Calculated properties

Q: What does transition-state theory on RPBE//r2SCAN+rVV10 give for the reaction O-H* + SiI4 → O-SiI3* + HI (first ligand exchange) on hydroxylated α-Al2O3(0001), with 15.3 bridging OH per nm² (1.37 nm² cell) (remark: r2SCAN+rVV10 missed its lab check on barriers)?
A: The log10 reaction rate (s⁻¹ per free site, from the gas, 1 Torr, 100 °C) is -26.1, the log10 reaction rate (s⁻¹ per free site, from the gas, 1 Torr, 200 °C) is -20.5, the log10 reaction rate (s⁻¹ per free site, from the gas, 1 Torr, 300 °C) is -16.8 and the log10 reaction rate (s⁻¹ per free site, from the gas, 1 Torr, 400 °C) is -14.2.

Q: What does transition-state theory on r2SCAN+rVV10 give for the reaction N-H* + GeH4 → N-GeH3* + H2 (first ligand exchange) on β-Si3N4(0001) surface with 6.0 NH2/nm² and 6.0 NH/nm² (simulation cell of area 1.50 nm²) (remark: this method missed its lab check on barriers)?
A: The log10 reaction rate (s⁻¹ per free site, from the gas, 1 Torr, 100 °C) is -19.8, the log10 reaction rate (s⁻¹ per free site, from the gas, 1 Torr, 200 °C) is -15.2, the log10 reaction rate (s⁻¹ per free site, from the gas, 1 Torr, 300 °C) is -12.1, the log10 reaction rate (s⁻¹ per free site, from the gas, 1 Torr, 400 °C) is -10.0, the log10 k for the surface reaction of the adsorbed reactant (k in s⁻¹, 100 °C) is -12.8 and the log10 k for the surface reaction of the adsorbed reactant (k in s⁻¹, 200 °C) is -7.7.

Q: What does transition-state theory on ωB97M-V//r2SCAN+rVV10 give for the reaction H2O(g) → OH* + H* (dissociative adsorption; OH goes to the Ga atom and H to the As atom) at a threefold atom at the trench's edge and the dimer atom that it bears (bare Ga and bare As) on clean GaAs(001)-β2(2×4) (2.55 nm² cell) (remark: r2SCAN+rVV10 missed its lab check on barriers)?
A: The base-10 logarithm of the per-site rate (s⁻¹, per free site) of barrier crossing from the gas at 1 Torr and 400 °C is -1.2, the base-10 logarithm of the per-site rate (s⁻¹, per free site) of barrier crossing from the gas at 1 Torr and 550 °C is -0.5, the base-10 logarithm of the per-site rate (s⁻¹, per free site) of barrier crossing from the gas at 1 Torr and 700 °C is 0.1, the log10 k (s⁻¹) for barrier crossing from the adsorbed state, 400 °C is 3.2, the log10 k (s⁻¹) for barrier crossing from the adsorbed state, 550 °C is 5.0 and the log10 k (s⁻¹) for barrier crossing from the adsorbed state, 700 °C is 6.2.

Q: What does transition-state theory on RPBE//r2SCAN+rVV10 give for the reaction AsH3(g) → AsH2* + H* (dissociative adsorption; AsH2 goes to the In atom and H to the P atom) at two bonded surface atoms (bare In and bare P) on (111)A-oriented InP with a clean 2×2 surface (surface supercell of 1.80 nm²) (remark: r2SCAN+rVV10 missed its lab check on barriers)?
A: The base-10 logarithm of the per-site rate (s⁻¹, per free site) of barrier crossing from the gas at 1 Torr and 400 °C is -4.4, the base-10 logarithm of the per-site rate (s⁻¹, per free site) of barrier crossing from the gas at 1 Torr and 550 °C is -3.1 and the base-10 logarithm of the per-site rate (s⁻¹, per free site) of barrier crossing from the gas at 1 Torr and 700 °C is -2.1.

Task: estimate the transition-state theory on RPBE//r2SCAN+rVV10 result for the reaction GeH3SiH3(g) + H* → GeH3* + SiH4(g) (exchange with a surface group; the molecule's Ge atom gives one of its own H atoms to the leaving group, and takes the surface's) at a surface Si atom on Si(001)-2×1 with H termination (simulation cell of area 2.36 nm²) (remark: not checked against measurements).
Answer: log10 reaction rate (s⁻¹ per free site, from the gas, 1 Torr, 400 °C) -10.3, log10 reaction rate (s⁻¹ per free site, from the gas, 1 Torr, 600 °C) -7.3, log10 reaction rate (s⁻¹ per free site, from the gas, 1 Torr, 800 °C) -5.4 and log10 reaction rate (s⁻¹ per free site, from the gas, 1 Torr, 1000 °C) -4.0

Task: estimate the transition-state theory on HSE06-D3(BJ)//r2SCAN+rVV10 result for the ligand transfer O* + SOF2 → O-SOF* + F*, which hands F to a top In atom (originally bonded to 5 O) on clean In2O3(111), bixbyite (D5_3) structure (cell area 1.78 nm²) (remark: not checked against measurements; a higher saddle may lie on the way).
Answer: log10 of the rate per empty site in s⁻¹ for gas-phase reactant at 1 Torr crossing the barrier at 250 °C 0.0 and log10 of the rate per empty site in s⁻¹ for gas-phase reactant at 1 Torr crossing the barrier at 350 °C 0.2

Q: What does transition-state theory on HSE06-D3(BJ)//r2SCAN+rVV10 give for the etch step *ZnF + HF(g) → *ZnF-F + H (on 1 O), where F is shared with Zn (HF splitting its H-F bond; once the site has reacted with 1 HF) on bare (10-10) surface of wurtzite ZnO (in-plane cell area of 1.34 nm²) (remark: not checked against measurements; a barrierless path may exist; a higher saddle may lie on the way; a lower path may exist)?
A: The log10 reaction rate (s⁻¹ per free site, from gas, 1 Torr, 600 °C) is 4.9, the log₁₀ of the surface reaction rate constant k (s⁻¹) from the adsorbed state at 25 °C is 2.2, the log₁₀ of the surface reaction rate constant k (s⁻¹) from the adsorbed state at 250 °C is 6.8 and the log₁₀ of the surface reaction rate constant k (s⁻¹) from the adsorbed state at 600 °C is 9.2.

Task: estimate the transition-state theory on HSE06-D3(BJ)//r2SCAN+rVV10 result for the etch step (*Ge)(*Si)(*SiH)Ge(OH) + H2O(g) → (*Si)(*SiH)Ge(OH)2 + *GeH (H2O breaking the Ge-Ge back bond) on H-terminated Si0.5Ge0.5(100)-(2×1) with one H per dimer atom (reacting Ge (pre-reaction bonds Ge–O 1.81, Ge–Si 2.40/2.47, Ge–Ge 2.45 Å), 2.45 Å bond broken, 1.22 nm² slab cell) (remark: r2SCAN+rVV10 missed its lab check on barriers; one random arrangement of the alloy).
Answer: log10 reaction rate (s⁻¹ per free site, from gas, 1 Torr, 25 °C) -21.6, log10 reaction rate (s⁻¹ per free site, from gas, 1 Torr, 250 °C) -11.7, log10 reaction rate (s⁻¹ per free site, from gas, 1 Torr, 600 °C) -6.2, log₁₀ of the surface reaction rate constant k (s⁻¹) from the adsorbed state at 25 °C -18.8, log₁₀ of the surface reaction rate constant k (s⁻¹) from the adsorbed state at 250 °C -6.1 and log₁₀ of the surface reaction rate constant k (s⁻¹) from the adsorbed state at 600 °C 0.7

Q: What does transition-state theory on RPBE//r2SCAN+rVV10 give for the reaction O-SnMe3* + H2O → O-SnMe2(OH)* + CH4 (co-reactant's ligand exchange; following O-H* + SnMe4 → O-SnMe3* + CH4; the grafted Sn is bonded to one O of the surface) on hydroxylated rutile SnO2(110) with 4.7 on-top OH and 4.7 bridging OH per square nanometre (surface supercell of 1.29 nm²) (remark: r2SCAN+rVV10 missed its lab check on barriers; other bonds change too; sensitive to the slab's thickness)?
A: The base-10 logarithm of the per-site rate (s⁻¹, per free site) of barrier crossing from the gas at 1 Torr and 100 °C is -15.7, the base-10 logarithm of the per-site rate (s⁻¹, per free site) of barrier crossing from the gas at 1 Torr and 200 °C is -12.2, the base-10 logarithm of the per-site rate (s⁻¹, per free site) of barrier crossing from the gas at 1 Torr and 300 °C is -9.8, the base-10 logarithm of the per-site rate (s⁻¹, per free site) of barrier crossing from the gas at 1 Torr and 400 °C is -8.2, the log10 k (s⁻¹) for barrier crossing from the adsorbed state, 100 °C is -7.6 and the log10 k (s⁻¹) for barrier crossing from the adsorbed state, 200 °C is -3.5.

Task: estimate the transition-state theory on ωB97M-V//r2SCAN+rVV10 result for the reaction O-H* + SiH2Cl2 → O-SiH2Cl* + HCl (first ligand exchange) on Ge(100)-(2×1) with 0.5 ML OH and 0.5 ML H, one of each per dimer, every OH on the same side of the dimer row (surface supercell of 1.28 nm²) (remark: r2SCAN+rVV10 missed its lab check on barriers).
Answer: base-10 logarithm of the per-site rate (s⁻¹, per free site) of barrier crossing from the gas at 1 Torr and 100 °C 4.3, base-10 logarithm of the per-site rate (s⁻¹, per free site) of barrier crossing from the gas at 1 Torr and 200 °C 3.5, base-10 logarithm of the per-site rate (s⁻¹, per free site) of barrier crossing from the gas at 1 Torr and 300 °C 3.0, base-10 logarithm of the per-site rate (s⁻¹, per free site) of barrier crossing from the gas at 1 Torr and 400 °C 2.7, log10 k (s⁻¹) for barrier crossing from the adsorbed state, 100 °C 9.9 and log10 k (s⁻¹) for barrier crossing from the adsorbed state, 200 °C 10.5

Q: What does transition-state theory on HSE06-D3(BJ)//r2SCAN+rVV10 with a CCSD(T) cluster correction give for the reaction O-SiMe2Cl* + NH3 → O-SiMe2(NH2)* + HCl (co-reactant's ligand exchange; following O-H* + SiMe2Cl2 → O-SiMe2Cl* + HCl; the grafted Si is bonded to one O of the surface) on α-cristobalite SiO2(101) with 4.9 single silanols per nm² (1.63 nm² cell) (remark: r2SCAN+rVV10 missed its lab check on barriers; a higher saddle may lie on the way; the products lie above the transition state)?
A: The log10 reaction rate (s⁻¹ per free site, from the gas, 1 Torr, 100 °C) is -3.4, the log10 reaction rate (s⁻¹ per free site, from the gas, 1 Torr, 200 °C) is -2.5, the log10 reaction rate (s⁻¹ per free site, from the gas, 1 Torr, 300 °C) is -1.9, the log10 reaction rate (s⁻¹ per free site, from the gas, 1 Torr, 400 °C) is -1.4, the log10 k for the surface reaction of the adsorbed reactant (k in s⁻¹, 100 °C) is -1.0 and the log10 k for the surface reaction of the adsorbed reactant (k in s⁻¹, 200 °C) is 1.6.

Q: What does transition-state theory on RPBE//r2SCAN+rVV10 give for the reaction GeH4(g) → GeH3* + H* (dissociative adsorption; GeH3 goes to the N atom and H to the In atom) at two top atoms that face each other across a trough (bare In and bare N) on adsorbate-free InN(10-10) (surface supercell of 1.61 nm²) (remark: r2SCAN+rVV10 missed its lab check on barriers)?
A: The base-10 logarithm of the per-site rate (s⁻¹, per free site) of barrier crossing from the gas at 1 Torr and 400 °C is -0.4, the base-10 logarithm of the per-site rate (s⁻¹, per free site) of barrier crossing from the gas at 1 Torr and 550 °C is 0.2 and the base-10 logarithm of the per-site rate (s⁻¹, per free site) of barrier crossing from the gas at 1 Torr and 700 °C is 0.6.